Calculated properties

Beryllium incorporated on the lead sublattice in galena (PbS) [#225] was studied in DFT-HSE06, where its closest beryllium–sulfur distance, charge state 0 equals 2.03 Å and its Δr(Be) from the lattice site, q = 0 equals 1.27 Å.